DFT results

According to r²SCAN, Rb substituting for Cs in CsBF4 [Pnma] (1 in 4) has an a of 9.579 Å, a unit-cell parameter b of 5.668 Å, a cell parameter along the c axis of 7.579 Å, an average bond length at the dopant site (17 nearest neighbors) of 3.289 Å and an atomic volume change ΔΩ/Ω0 of -3.468 %.

At the HSE06 level, ScAgZrSe4 [Imma] shows an a of 7.928 Å, a unit-cell parameter b of 7.981 Å and a cell parameter along the c axis of 11.23 Å.